{"compound": "bare Ru(0001)", "system": "bis(cyclopentadienyl)ruthenium adsorbed on a full inhibitor layer of bis(dimethylamino)dimethylsilane (bound by SiMe2(NMe2)2 → SiC6H17N2* + ½ H2; 1.9 per nm²), 1.57 nm² cell, gas at 10 Pa", "method": "transition-state theory on optB88-vdW//r²SCAN+rVV10", "remark": "not checked against measurements; with estimated vibrations", "log10 of the equilibrium fractional coverage by the intact molecule at 250 °C, ignoring reactions": -4.7}
{"compound": "a free-standing (100) film of 2 cation layers cut from polar orthorhombic (Pca21) ZrO2", "system": "polar axis c, in-plane lattice relaxed, with areas as cut, bare", "method": "HSE06 on r²SCAN+rVV10 geometries", "remark": "not checked against measurements", "polymorph energy of the bulk from which the slab was cut, measured from the monoclinic (P21/c) bulk [meV per cation]": 62.7}
{"compound": "adsorbate-free TiN(100) paired with non-crystalline SiO2 bearing 4.1 OH per square nanometre", "system": "initial uptake of RuO4 after the inhibitor CF3COOH (100 Pa; a layer with a one-molecule gap in each cell wherever it stays), 10 Pa precursor partial pressure", "method": "transition-state theory on r²SCAN+rVV10 (no better than guessing on published processes)", "remark": "this method missed its lab check on sticking probabilities; first steps on ideal surfaces, not a film's selectivity; one patch of a glass that a learned potential made; the limits are for a further step that takes 1 s or no time; the slab has a lower form; this approach missed its lab check on selectivity; uptake on TiN(100) is rough", "lower bound on log₁₀(r_TiN(100)/r_SiO2) at 150 °C": 11.3, "lower bound on log₁₀(r_TiN(100)/r_SiO2) at 250 °C": 10.0, "upper-bound log10 uptake-rate ratio TiN(100)/SiO2 at 150 °C": 23.4, "upper-bound log10 uptake-rate ratio TiN(100)/SiO2 at 250 °C": 22.0}
{"compound": "bare (0001) surface of α-Al2O3", "system": "ligand transfer O* + MoF6 → O-MoF5* + F*, which hands F to a top Al atom (originally bonded to 3 O), surface unit cell of 1.37 nm²", "method": "r²SCAN+rVV10", "ZPE correction to the activation energy from the adsorbed state [eV]": -0.02, "ΔZPE‡ (separated reactants → TS) [eV]": 0.01, "ZPE correction to the adsorption energy before reaction [eV]": 0.03}
{"compound": "4H-carborundum", "system": "F_C–Vac_Si pair, 4H polytype, charge 0, spin 1/2, on the hexagonal site of C and the quasi-cubic site of Si, about C1 symmetry, nucleus: Si with 4 C at 1.83 to 1.90 Å, 1.83 Å from the atom with the most spin, the highest in isotropic coupling's size of 3 such", "method": "r²SCAN on HSE06 geometries", "N↑ − N↓ in the atom's Voronoi cell [electrons]": 0.004}
{"compound": "low-density a-InGaZnO4 model with ρ = 5.53 g·cm⁻³", "system": "O atom (bonded to 1 In, 1 Ga and 1 Zn; to 1 In, 1 Ga and 2 Zn without the defect; 2.80 Å from the defect) at an O vacancy (charge 0; the missing O was bonded to 2 In and 1 Ga; nearest metals In at 1.5 Å, In at 2.0 Å, Ga at 2.9 Å, Ga at 3.2 Å and In at 3.2 Å)", "method": "LAK on r²SCAN geometries", "remark": "such values missed their lab check; a learned potential made the glass", "¹⁷O quadrupole coupling constant (C_Q) [MHz]": 4.96}
{"compound": "the reaction CH3NHCH2* → CH3NHCH* + H* on Cu(111)", "method": "harmonic transition-state theory on optB88-vdW//rev-vdW-DF2", "remark": "the same calculation in rev-vdW-DF2 missed its lab check on barriers", "log10 of the forward rate constant in s⁻¹ at 200 °C": 3.9, "log10 of the forward rate constant in s⁻¹ at 300 °C": 5.6, "log10 of the forward rate constant in s⁻¹ at 400 °C": 6.9, "log10 of the reverse rate coefficient in s⁻¹ per surface site at 300 °C, for unit coverages of the reacting species": 7.9}
{"compound": "MoI* + H* → Mo* + HI* on an Si-terminated Mo3Si(110) slab", "method": "harmonic transition-state theory on RPBE//rev-vdW-DF2", "remark": "probably too high; no saddle, and the path may rise further", "log₁₀(k1/s⁻¹), forward step, per site with θ = 1 for each adsorbed reactant, T = 200 °C": -5.0, "log₁₀(k1/s⁻¹), forward step, per site with θ = 1 for each adsorbed reactant, T = 300 °C": -1.6, "log₁₀(k1/s⁻¹), forward step, per site with θ = 1 for each adsorbed reactant, T = 400 °C": 0.8, "log10 of the reverse rate coefficient in s⁻¹ per surface site at 300 °C, for unit coverages of the reacting species": 13.1}
{"compound": "a-In–Ga–Zn–O with cation ratio In:Ga:Zn = 1:2:1", "system": "In atom (bonded to 5 O at 2.05 to 2.26 Å), pristine, quenched model 2", "method": "DFT (r2SCAN)", "remark": "such values missed their lab check, which had only other elements; a learned potential made the glass", "¹¹⁵In nuclear quadrupole coupling constant (C_Q) [MHz]": -268, "asymmetry parameter of the nuclear quadrupole interaction": 0.40}
{"compound": "Y-substituted polar orthorhombic Hf0.5Zr0.5O2 with Y on 6.25% of cation sites and 1.56% of the O sites vacant to compensate it", "system": "lattice-matched to the polar phase's (111) plane under -3% biaxial strain, own minimum-energy orientation, cation disorder from a single Hf15Zr15Y2O63 SQS", "method": "DFT (r2SCAN)", "remark": "not checked against measurements", "film energy relative to the polar orthorhombic phase (Pca2_1) film [meV per formula unit]": -1.2}
{"compound": "clean TiSi2(001) with the C54 structure", "system": "bis(dimethylamino)dimethylsilane adsorbed, 1.57 nm² surface unit cell", "method": "transition-state theory on optB88-vdW//r²SCAN+rVV10", "remark": "not checked against measurements; the slab has a lower form", "kB T² d ln k_des/dT for molecular desorption at 250 °C [eV]": 1.22, "log10 of the first-order rate constant for molecular desorption in s⁻¹ at 150 °C": 5.0, "log10 of the first-order rate constant for molecular desorption in s⁻¹ at 250 °C": 7.8, "log10 of the first-order rate constant for molecular desorption in s⁻¹ at 350 °C": 9.7, "log10 of the first-order rate constant for molecular desorption in s⁻¹ at 450 °C": 11.0}
{"compound": "a-In–Ga–Zn–O with cation ratio In:Ga:Zn = 1:3:6", "system": "Zn atom (neighbours O at 1.87, 1.96, 2.01 and 2.08 Å; nearest metal Zn at 2.93 Å; 3.71 Å from the defect) at interstitial H (charge 0; as H on metal; nearest metals Zn at 1.7 Å, Zn at 1.7 Å, Zn at 2.8 Å, Zn at 3.0 Å and Zn at 3.1 Å)", "method": "LAK on r²SCAN geometries", "remark": "a learned potential made the glass; the structure isn't a minimum in HSE06; the isotropic part lacks core polarization; this form is never the stable one in HSE06", "A_iso(⁶⁷Zn) [MHz]": -8.9, "smallest-magnitude ⁶⁷Zn A-tensor principal component [MHz]": -7.9, "⁶⁷Zn hyperfine tensor eigenvalue of second-largest magnitude [MHz]": -8.8, "largest-magnitude principal component of the zinc-67 hyperfine interaction [MHz]": -10.0}
{"compound": "molybdenum (Mo)", "space_group": "Im-3m", "system": "tin impurity atom on the (110) facet, unreconstructed vicinal (5 4 -1) surface, steps along [1-11], terrace width 11.5 Å, one Sn per 8.1 Å of step length, Sn substituting for a surface-layer Mo atom in the middle of the terrace", "method": "DFT (PBEsol)", "z − z(unrelaxed terrace) [Å]": 0.48, "nearest Sn–Mo separation [Å]": 2.83}
{"compound": "Rh(CH2CHCH2)3* + H* → Rh(CH2CHCH2)2* + CH3CHCH2* on Si-terminated RhSi(011) (MnP-type, b < a < c)", "method": "harmonic transition-state theory on rev-vdW-DF2", "remark": "this method missed its lab check on barriers; the saddle is only one stage's, and another may be higher; the barrier may be too low, as DFT didn't follow the whole path; DFT didn't follow the whole path", "log₁₀(k1/s⁻¹), forward step, per site with θ = 1 for each adsorbed reactant, T = 200 °C": 2.9, "log₁₀(k1/s⁻¹), forward step, per site with θ = 1 for each adsorbed reactant, T = 300 °C": 4.8, "log₁₀(k1/s⁻¹), forward step, per site with θ = 1 for each adsorbed reactant, T = 400 °C": 6.1, "log10 of the reverse rate coefficient in s⁻¹ per surface site at 300 °C, for unit coverages of the reacting species": -13.4}
{"compound": "clean (110) surface of tungsten", "system": "reaction AlMe3 → AlMe2* + Me* (AlMe3 = trimethylaluminium), 1.13 nm² surface unit cell", "method": "rev-vdW-DF2//r²SCAN+rVV10", "remark": "not checked against measurements; other bonds change too", "ΔE_rxn (separated reactants → adsorbed products, surface annealed) [eV]": -2.78}
{"compound": "anatase TiO2 with 2 La for Ti and 1 O vacancy in 12 formula units", "system": "lowest arrangement found, stress-free, space group P1, the ideal anatase cell's axes a ≤ b", "method": "r²SCAN+rVV10", "remark": "not checked against measurements; the anatase cell is partly reconstructed; includes local shifts around the defects", "mean Ti polar displacement along the a axis [Å]": 0.037, "average b-axis polar displacement of titanium atoms [Å]": 0.032, "average polar displacement of Ti along c [Å]": 0.010, "ionic polarisation using formal charges [μC/cm2]": 13.3}
{"compound": "the reaction Rh(EtCp)* + O* → Rh(cyclo[C(CHCH3)CHCHCHCH])* + OH* on Rh(111)", "method": "rev-vdW-DF2", "remark": "this method puts whole depositions too far uphill", "energy of reaction with all species adsorbed separately [eV]": 0.01}
{"compound": "ordered Hf0.5Zr0.5O2", "space_group": "Pc", "system": "Vac_Zr center, chemically ordered alloy, most stable configuration at every charge state", "method": "DD-r²SCAN", "remark": "not checked against measurements", "trap level Et − Ev (-2/-4) [eV]": 2.24, "pressure derivative of the (-2/-4) level position above the valence-band maximum [meV/GPa]": 15, "d[EC − ε(-2/-4)]/dP [meV/GPa]": -1}
{"compound": "SiH3SiH2 adsorbed on Si-terminated TaSi2(10-12)", "method": "rev-vdW-DF2", "d_min(Si_ads-Si_surf) [Å]": 2.30, "d(Si_ads–Ta_surf), shortest [Å]": 2.61, "d(H_ads–Ta_surf), shortest [Å]": 1.88, "r_max(Si–H), adsorbate-internal bonds [Å]": 1.81, "d(Si–Si) in the adsorbate [Å]": 2.53}
{"compound": "β-phase Si3N4(0001) covered by 6.0 OH and 6.0 NH per nm²", "system": "reaction N-H* + Hf(NMe2)4 → N-Hf(NMe2)3* + HNMe2 (Hf(NMe2)4 = tetrakis(dimethylamido)hafnium) at a full inhibitor layer of bis(dimethylamino)dimethylsilane (bound by SiMe2(NMe2)2 + H* → SiC4H12N* + C2H7N; 2.0 per nm²), less one molecule per cell,, 1.50 nm² surface unit cell", "method": "r²SCAN+rVV10", "remark": "an unconfirmed saddle; other bonds change too; the slab has a lower form", "transition-state Bader charge of the reacting H atom [e]": 0.49, "transition-state Bader charge of the reacting Hf atom [e]": 2.53}
{"compound": "AlN (wurtzite), Mg content 16.7% and Si content 16.7% of cation sites", "system": "0 GPa, Al32Mg8Si8N48 quasirandom supercell, single configuration", "method": "DFT (PBEsol)", "remark": "the same calculation in r2SCAN+rVV10 missed its lab check", "high-frequency dielectric constant perpendicular to the c axis": 4.60, "electronic dielectric constant along [0001]": 4.83}
{"compound": "electron-capture-induced dissociation of vapor-phase P(CF3) into CF3 and P⁻", "method": "CCSD(T)//ωB97X-D3(BJ)", "remark": "not checked against measurements", "thermodynamic energy threshold E_thr at 0 K [eV]": 1.87}
{"compound": "amorphous Ga2O3", "system": "Ga atom (neighbours O at 1.86, 1.88, 1.89 and 1.92 Å; nearest metal Ga at 2.99 Å; 3.99 Å from the defect) at an O vacancy holding one H (charge 0; as H on metal; the missing O was bonded to 3 Ga; nearest metals Ga at 1.2 Å, Ga at 1.8 Å, Ga at 2.5 Å, Ga at 3.1 Å and Ga at 3.2 Å)", "method": "LAK on r²SCAN geometries", "remark": "not checked against measurements; a learned potential made the glass; the isotropic part lacks core polarization; this form is never the stable one in HSE06", "⁶⁹Ga isotropic HFC constant [MHz]": 37.3, "⁶⁹Ga principal HFCC (smallest in magnitude) [MHz]": 35.0, "intermediate-magnitude principal component of the gallium-69 hyperfine interaction [MHz]": 35.8, "principal ⁶⁹Ga HFCC (largest in magnitude) [MHz]": 41.1}
{"compound": "polar orthorhombic (space group No. 29) Hf0.5Zr0.5O2 co-substituted with Ga (6.25% of cation sites) and Sc (6.25% of cation sites) plus compensating O-site vacancies (3.12% of O sites)", "system": "zero external stress, single Hf14Zr14Ga2Sc2O62 SQS cell, concerted ferroelectric switching by O migration across the cation layers via Pbcm", "method": "r²SCAN+rVV10", "remark": "a more distorted form of the stress-free polar phase is lower; includes an atom's hop to another site", "volume per cation site (TS) [Å³]": 32.74, "calculated E_gap (at the transition state) [eV]": 3.99}
{"compound": "shorted capacitor of wurtzite Al0.67Sc0.33N (0001) on Pt(111) and under Al(111)", "system": "8 cation planes thick, ordered alloy with zigzag chains of the rarer cation, fcc Pt and fcc Al strained to fit the film, abrupt single-domain model, polarized toward the top interface, at the interface that the polarization points toward", "method": "r²SCAN+rVV10", "remark": "not checked against measurements", "Al–Al contact density across the film/electrode interface [per nm²]": 3.6, "minimum separation between Al atoms of the film and Al atoms of the electrode [Å]": 2.77, "d_avg for Al_film–Al_electrode contacts [Å]": 2.77, "area-normalised count of contacts from film scandium to electrode aluminum [per nm²]": 10.9, "minimum distance between Sc in the film and Al in the electrode [Å]": 3.13, "average Sc(film)–Al(electrode) bond length [Å]": 3.15}
{"compound": "an extra W atom in amorphous NbN", "system": "relaxed from the largest voids, mean over sites", "method": "DFT (r2SCAN)", "remark": "a learned potential made the glass", "Bader charge of W at the saddle point of the lowest-barrier hop [e]": 0.91, "QTAIM atomic volume of W at the saddle point of the hop with the smallest migration barrier [Å³]": 16.2, "magnetic moment of W at the saddle point of the jump with the lowest migration barrier [Bohr magnetons]": 0.0, "dNN(W) at the saddle point of the lowest-barrier hop [Å]": 1.99}
{"compound": "H-terminated Si(111) with one H per top-layer Si atom", "system": "etch step (*Si)GeH2F + HF(g) → *SiH + GeH2F2(g) (HF breaking the last Ge-Si back bond), surface unit cell of 1.15 nm²", "method": "RPBE//r²SCAN+rVV10", "remark": "not checked against measurements", "E_ads before reaction (negative = bound) [eV]": -0.17, "reaction energy from the separated reactants to the separated products [eV]": -0.38, "reaction energy before product desorption, relative to the separated reactants [eV]": -0.29, "ΔE_des of the gaseous product [eV]": -0.09}
{"compound": "(La, Na) co-doped Ruddlesden-Popper Sr2TiO4 (1 La and 1 Na on Sr sites per 4 formula units)", "system": "lowest arrangement found, stress-free, space group Cm, the ideal Ruddlesden-Popper cell's axes a ≤ b", "method": "r²SCAN+rVV10", "remark": "this method missed its lab check; the cell is polar, so this may be a frozen ferroelectric's response", "soft TO mode frequency for E ∥ a [cm⁻¹]": 41, "soft-mode frequency ωs in the b direction [cm⁻¹]": 48, "frequency of the soft mode polarized along c [cm⁻¹]": 221, "proportion of the ionic dielectric response along a arising from the soft phonon": 0.38, "proportion of the ionic dielectric response along b arising from the soft phonon": 0.29, "proportion of the ionic dielectric response along c arising from the soft phonon": 0.12}
{"compound": "amorphous In2O3", "system": "O atom (bonded to 4 In; 3.73 Å from the defect) at interstitial H (charge -1; as H on metal; nearest metals In at 1.9 Å, In at 2.0 Å, In at 2.9 Å, In at 3.1 Å and In at 3.1 Å)", "method": "DFT (r2SCAN)", "remark": "not checked against measurements; a learned potential made the glass; usually not the lowest form at this charge; without the cell's charged background, about 0.2 eV higher per unit of positive charge; with the core hole its sign may differ", "O 1s binding energy shift in the initial-state approximation, relative to the O mean in the pristine film [eV]": 0.27, "initial-state O 1s core-level shift (CLS) from the same atom's binding energy in the pristine structure [eV]": 0.06}
{"compound": "pristine monolayer hexagonal BN (h-BN), free-standing, with a single zinc atom on it", "system": "adsorption configuration, supercell of 72 atoms excluding the adatom", "method": "HSE06+rVV10 on r²SCAN+rVV10 geometries", "HOMO level, with the atom-side vacuum level as zero [eV]": -6.16, "E_LUMO − E_vac (atom side) [eV]": -1.05}
{"compound": "Si4O5N2 on Si(001)", "system": "Si atom (bonded to 1 O at 1.65 Å and 3 Si at 2.34 to 2.51 Å; 1.1 Å into the Si from the interface) in a stack", "method": "PBEsol ΔSCF on HSE06 geometries", "remark": "atoms' shifts narrowly missed their lab check; one small model of the interface; the frozen core made Si's shifts 12% too large in test molecules", "Si 2p chemical shift from the average binding energy in the bulk-like region of the elemental Si [eV]": 0.93, "Si 2p XPS shift (initial-state part, referenced to the average peak position inside the Si) [eV]": 0.66, "core-hole screening contribution to the Si 2p shift with respect to the average line inside the elemental silicon [eV]": 0.27}
{"compound": "gas-phase ligand exchange RuCp2 + Al(CH3)3 → Ru(CH3)Cp + Al(CH3)2Cp", "method": "r²SCAN-D4//ωB97X-D3(BJ)", "remark": "not checked against measurements", "enthalpy change from reactants to products at 298 K [kJ mol⁻¹]": 290.8}